[r2SCAN+rVV10] (101)-oriented alpha-cristobalite SiO2 with a silanol number of 4.9 OH/nm2 (all single silanols), reaction Ge-O-H* + ZrCl4 → Ge-O-ZrCl3* + HCl (next cycle's ligand exchange; following O-H* + GeCl4 → O-GeCl3* + HCl and then O-GeCl3* + H2O → O-GeCl2(OH)* + HCl and then O-GeCl2(OH)* + H2O → O-GeCl(OH)2* + HCl and then O-GeCl(OH)2* + H2O → O-Ge(OH)3* + HCl; the grafted Ge is bonded to one O of the surface), calculated in a cell of 1.63 square nanometers (remark: not checked against measurements): adsorption energy prior to reaction (negative values indicate binding) = -1.57 eV, reaction energy from separated reactants to separated products = -0.25 eV, E(separated products) − E(separated reactants) at the best site found = -0.61 eV, energy of the adsorbed products relative to the separated reactants, prior to desorption = -0.79 eV, desorption energy E_des of the gaseous product = 0.54 eV
[r2SCAN on r2SCAN+rVV10 geometries] bare W(110), O atom (bonded to C, and to W of the surface; one of 2 alike) of intact adsorbed tricarbonyl(1,3-cyclohexadiene)ruthenium, coverage 0.88 per nm² (remark: partly dissociated, with a bond stretched by over 18%): initial-state Bader charge of O (no core hole) = -1.14 e, q_Bader(O) with the core hole (hole charge included) = -0.75 e, number of electrons gained by the adsorbate on core-hole formation from Bader analysis, which overestimates the charge transfer = 0.83
[B3LYP-D4/C-PCM with no outer waters] Fe(C3H4N2)2(OH)(H2O)3²⁺ (aq), octahedral, sextet, ligand bound by 2 ring N, protonated at ring N ×2; ligand, in any protonation state: pyrazole: O–H distance for the bond involving the most positive hydrogen atom = 0.972 angstrom, zero-point energy (ZPE) = 612.3 kJ/mol, coordination number of Fe = 6
[RPBE ΔSCF on r2SCAN+rVV10 geometries] clean Rh(111), C atom (bonded to 3 H and C; one of 3 alike) of intact adsorbed dicobalt hexacarbonyl tert-butylacetylene, adsorbed at a surface density of 1.01 × 10¹⁴ per cm² (remark: its lab check passed, but had no case like this; partly dissociated, with a bond stretched by over 18%; at best metastable, as a reacted form is lower; a charge-transfer final state, so the main line may lie higher): C 1s core-level binding energy relative to EF (calibrated against one experimental peak) = 284.11 eV
[r2SCAN-D4/SMD//B3LYP-D4] the aqueous cleavage of the Si-O bond of Si(CH3)(OH)2-OSiH3 (a cluster model of a low-k organosilicate) by water, no further explicit waters, etchant at 1 mol/L, an alternative to the lowest path found, direct path with no adduct (remark: this method missed its lab check): Δ‡G at 25 °C (greatest increase from the reactants or any preceding local minimum) = 143.9 kJ/mol
[LAK on r2SCAN geometries] a-In–Ga–Zn–O with cation ratio In:Ga:Zn = 1:3:2, O atom (of a hydroxyl; neighbours Zn at 2.04 Å (which has 4 O), Ga at 2.13 Å (6 O), In at 2.47 Å (5 O); H at 0.971 Å; 0.97 Å from the defect) at interstitial H (charge -1; as a hydroxyl; nearest metals Zn at 2.4 Å, Ga at 2.4 Å, In at 2.7 Å, Zn at 2.8 Å and Zn at 2.8 Å) (remark: such values missed their lab check; a learned potential made the glass; metals trap two of the electrons, and in HSE06 such forms are almost never as stable as charge +1): ¹⁷O quadrupole coupling C_Q (eQV_zz/h) = -7.09 MHz, EFG tensor asymmetry = 0.42
[PBEsol on HSE06 geometries] amorphous SiO2 on amorphous InGaZnO4 (model 2), O vacancy with added H and F (charge +2; 0.9 Å into the amorphous InGaZnO4 from the interface; nearest its centre are F at 1.1 Å, Si at 1.7 Å and O at 1.9 Å) in a stack (remark: atoms' shifts narrowly missed their lab check; one small model of the interface): defect-induced Si 2p BE shift in the initial-state approximation (one atom, 1.7 Å from the defect center) = 1.37 eV, defect-induced O 1s BE shift in the initial-state approximation (one atom, 1.9 Å from the defect center) = 1.13 eV, defect-induced O 1s BE shift in the initial-state approximation (one atom, 2.6 Å from the defect center) = 0.84 eV, defect-induced In 3d BE shift in the initial-state approximation (one atom, 2.6 Å from the defect center) = 0.78 eV, defect-induced O 1s BE shift in the initial-state approximation (one atom, 3.0 Å from the defect center) = 2.10 eV, defect-induced initial-state O 1s binding-energy shift for one atom 3.1 Å from the defect center (3rd highest value among 3 site types at that distance) = 0.44 eV
[r2SCAN ΔSCF on r2SCAN+rVV10 geometries] clean Al(111), N atom (bonded to 2 C and Hf, and to Al of the surface) of intact adsorbed HfCp(NMe2)3, adsorbed at a surface density of 0.91 × 10¹⁴ per cm² (remark: its lab check passed, but had no case like this; the hole is probably overscreened in this small cell): N 1s core-level binding energy relative to EF (calibrated against one experimental peak) = 399.40 eV
[r²SCAN] amorphous In-Ga-Zn oxide (In:Ga:Zn = 10:1:1), O atom (bonded to 4 In; 2.91 Å from the defect) at an O vacancy holding one H (charge -1; as H on metal; the missing O was bonded to 4 In; nearest metals In at 2.0 Å, In at 2.4 Å, Zn at 2.6 Å, In at 2.8 Å and In at 2.8 Å) (remark: not checked against measurements; a learned potential made the glass; it may ionize in a larger cell; metals trap two of the electrons, and in HSE06 such forms are almost never as stable as charge +1; includes a lasting rearrangement of the glass; without the cell's charged background, about 0.2 eV higher per unit of positive charge; with the core hole its sign may differ): initial-state O 1s binding energy relative to the average for oxygen in the defect-free film = -0.12 eV, initial-state O 1s core-level binding energy shift relative to the same atom in the defect-free structure = -0.06 eV
[rev-vdW-DF2 with HSE06 band edges] MgZnSe2 (space group P-4m2), La on Zn's site, an ordered alloy, with the pure elements as reservoirs (remark: not converged with the cell's size; not checked against measurements): defect formation energy at mid-gap = -1.62 eV, favored charge state for the Fermi level at the gap center = 1 e
[ωB97M-V without VV10//ωB97X-D3(BJ)] gaseous Sc(OH)(OEt)2, name: diethoxo(hydroxo)scandium: magnitude of the dipole moment = 0.35 D
[r2SCAN molecular dynamics] Si0.5Ge0.5(100)-(2×1):H, one H per dimer atom, with an added O areal density of 19.6 nm⁻², recoil ejection of OH from the surface, individual trajectory after a 7.25 eV surface-normal kick toward the vacuum on OH as a whole, linked to the slab by 1 O–Si bond, its O located 1.43 Å below the uppermost atom, 1.22 nm² cell at 0 K: maximum restoring force on OH = 4.71 eV/Å, vertical displacement of OH at maximum force = 0.62 angstrom, angle between the OH velocity and the surface normal at the moment of escape = 34 degrees, in-plane centre-of-mass kinetic energy of the OH group as it comes free = 0.21 eV, rotation-vibration kinetic energy of the OH fragment as it breaks free of the surface = 0.02 eV, slab kinetic energy at the moment of OH escape = 0.43 eV
[LAK on r2SCAN geometries] a-In–Ga–Zn–O with cation ratio In:Ga:Zn = 1:4:1, O atom (bonded to 1 In and 3 Ga; 2.77 Å from the defect) at an O vacancy holding two H (charge 0; as two H on metals; the missing O was bonded to 3 Ga and 1 Zn; nearest metals Ga at 1.7 Å, Ga at 2.0 Å, Ga at 2.4 Å, Zn at 2.7 Å and Ga at 3.5 Å) (remark: such values missed their lab check; a learned potential made the glass): ¹⁷O quadrupole coupling C_Q (eQV_zz/h) = 3.22 MHz
[HSE06 (relaxed in HSE06)] interstitial H in amorphous In-W oxide (In:W = 5:1), 165-atom sample no. 2, Fermi level at the conduction band minimum, against ½H2 (remark: a learned potential made the glass; not checked against measurements): minimum formation energy among the sites for charge +1 = -1.04 eV, ΔEf(q = -1) at the lowest-energy site, with q = -1 limited to the hydride = 0.35 eV
[LAK on r2SCAN geometries] a-In–Ga–Zn–O with cation ratio In:Ga:Zn = 3:2:1, O atom (bonded to 3 In and 1 Zn; 3.01 Å from the defect) at an O vacancy (charge 0; the missing O was bonded to 2 In, 1 Ga and 1 Zn; nearest metals Ga at 1.5 Å, In at 2.1 Å, In at 2.6 Å, Zn at 2.9 Å and Zn at 3.0 Å) (remark: such values missed their lab check; a learned potential made the glass; the sign means little, as η is near 1): ¹⁷O quadrupole coupling C_Q (eQV_zz/h) = 2.60 MHz
[r2SCAN ΔSCF on r2SCAN+rVV10 geometries] Si(100)-(2×1), with one F on each dimer atom, O atom (in O2Ru; bonded to Ru) of reacted RuO4 (split into O2Ru (on Si) and 2 × O (on Si)), coverage 0.85 per nm² (remark: not checked against measurements; other products may be lower): O 1s CLS in the initial-state approximation, relative to O bonded to Ru in isolated RuO4 molecules = 0.59 eV
[optB88-vdW on rev-vdW-DF2 geometries] clean Pt(111), ordered monolayer of the phosphonic acid C11H26NO3P (R-PO(OH)2 → RPO3H* + ½ H2, R = 11-aminoundecyl), 4.28 molecules/nm², 2 per cell (remark: not checked against measurements): grafting energy per molecule from the vapour onto the ungrafted surface (favourable when negative) = -2.22 eV
[rev-vdW-DF2//r2SCAN+rVV10] α-AlF3(01-12) at its sixfold-coordinated site, ligand transfer F* + Al(C2H5)3 → C2H5* + AlF(C2H5)2, which hands C2H5 to a top Al atom (originally bonded to 6 F), simulation cell with a 1.92 nm² cross-section parallel to the surface (remark: r2SCAN+rVV10 missed its lab check on barriers; a higher saddle may lie on the way; a lower path may exist): barrier height measured from the adsorbed state = 1.18 eV, ETS − E_separated reactants = -0.42 eV, reverse barrier height referenced to the adsorbed products = 0.77 eV
[HSE06] paratellurite (tellurium(IV) oxide), potassium-on-tellurium substitution, atoms exchanged with reservoirs of the pure elements (remark: not checked against measurements): defect formation energy at mid-gap = -0.49 eV, favored charge state for the Fermi level at the gap center = -3 e, E_form at the VBM (q = +1) = 0.40 eV, E_form at the VBM (q = -1) = 2.85 eV, E_form at the VBM (q = -3) = 5.80 eV
[TASK] V_S carrying 2 extra F atoms near the amorphous HfO2/single-layer WS2 interface, 1L-WS2 side of interface 1, defect-interface separation 1.5 Å (remark: one site in one model; a metastable level in HSE06; includes a wider rearrangement of the stack; involves a charge at which the stack's own anions bond to each other; the same calculation in HSE06 missed its lab check): thermodynamic charge transition level ε(+2/+1) relative to the valence band maximum of monolayer WS2 = 0.36 eV
[r2SCAN+rVV10//rev-vdW-DF2] the reaction NH2NH* → NH2* + NH* on Ni(111) (remark: not checked against measurements): reaction energy for separately adsorbed reactants and products = -1.27 eV
[r2SCAN on HSE06 geometries] monoclinic hafnium(IV) oxide (space group P21/c), pair made of a strontium-on-hafnium substitution and a missing oxygen atom, charge -1, spin 1/2, on the O site with 3 Hf at a mean 2.08 Å, about C1 symmetry, nucleus: O with 4 Hf at 2.17 to 2.28 Å, 2.18 Å from the atom with the most spin: ¹⁷O quadrupole coupling constant = 0.69 MHz, spin density integrated over the atom's Voronoi cell = 0.088 electrons
[DD-r2SCAN + one-dimensional multiphonon theory with HSE06 coupling] wurtzite gallium mononitride, pair made of a phosphorus-on-nitrogen substitution and a missing nitrogen atom, total spin moment of 0 μB in the +1 charge state and 1 μB in the 0 charge state, with a metastable structure in the +1 charge state (remark: from an extrapolated curve; other routes probably dominate; such values missed their lab check badly, and real capture can be far faster): direct MPE electron capture cross section at 300 K (initial charge +1) = 2.2e-14 cm²
[RPBE on r2SCAN geometries] NiSi (nickel monosilicide) (space group Pnma), vacancy-mediated potassium diffusion, at a Si lattice site with a paired Si vacancy, cell axes ordered b < a < c (remark: the same calculation in r2SCAN missed its lab check; an upper bound): activation energy of diffusion at a fixed vacancy concentration = 0.17 eV
[r²SCAN] CuBe (space group Pm-3m), in shear on (110) along [1-11], other stresses relaxed: true stress in shear at 17.5% strain = 4.86 GPa, true stress in shear at 19.2% strain = 5.17 GPa
[rev-vdW-DF2] uncoated θ-TaN(0001) whose outermost layer is Ta, ordered monolayer of the thiol C6H6S (R-SH → RS* + ½ H2, R = phenyl) (remark: not checked against measurements; the uncoated surface has a lower, rebuilt form; a small difference, which magnifies errors; at one density or more, a ring has leant over, and binds through its carbons): incremental reaction energy per added molecule (3.36 → 3.84 nm⁻², negative if exothermic) = -2.6 eV, incremental reaction energy per added molecule (3.84 → 4.48 nm⁻², negative if exothermic) = -0.8 eV
[DD-r2SCAN] 4H-carborundum, pair made of a gallium-on-silicon substitution and a gallium-on-silicon substitution, most favourable atomic arrangement for each defect charge (remark: the spin is unsure; not checked against measurements): algebraically smallest eigenvalue of Pij, the elastic dipole tensor, in the 0 charge state (positive if the crystal expands) = -1.1 eV, P2 (q = 0), elastic dipole tensor eigenvalue with P1 ≤ P2 ≤ P3 (positive for expansion) = 18.4 eV, largest principal value of the elastic dipole tensor in charge state 0 (positive for lattice expansion) = 18.9 eV
[r2SCAN on HSE06 geometries] HfZrO4 (space group Pc), C on O's site next to W on Hf's site, polar orthorhombic phase, Hf and Zr in alternate (001) planes, charge -1, spin 1/2, on the O site with 1 Hf and 2 Zr at a mean 2.11 Å, about C1 symmetry, nucleus: W with 1 C at 1.79 Å and 5 O at 2.02 to 2.35 Å, part of the defect and with the most spin (remark: transition-metal guests' couplings missed their lab check; the orbital term is left out, and may be large; the isotropic part lacks core polarization; in a test radical the isotropic part was over 25% off the all-electron value): b(¹⁸³W) (hyperfine tensor with A∥ = a + 2b) = -24.6 MHz
[r²SCAN] Zr (zirconium) (space group P63/mmc), (0001)[1-100] shear loading, all other σij = 0 (remark: this method missed its lab check): ideal shear strength (ISS) taken as the first peak in true stress = 3.84 GPa, ratio of ideal shear strength to shear modulus = 0.114
[r2SCAN-D4//ωB97X-D3(BJ)] protonolysis reaction TaF4I(g) + HI(g) → TaF3I2(g) + HF(g) (remark: the same calculation in ωB97M-V missed its lab check on activation energies; the saddle lies below the separated products): 298 K activation enthalpy for the singlet channel measured from the separated-reactant asymptote = 23.1 kJ/mol
[r2SCAN+rVV10] GaAs(110) surface without adsorbates, reaction H2 → H* + H* (dissociative adsorption), cell cross-section 1.35 nm² parallel to the surface: d(H-As) of the new bond, product = 1.56 angstrom, d(H-Ga) of the new bond, product = 1.55 angstrom
[PBEsol on r2SCAN geometries] HfN (hafnium(III) nitride) (space group Fm-3m), iron interstitial defect (remark: not checked against measurements; it pushes an atom of N off its site): Fe defect formation energy (reference: elemental bulk Fe) = 6.97 eV